DFT results

- PbGeBr4 (space group C2): r²SCAN+rVV10 shortest interatomic distance involving Pb 3.003 Å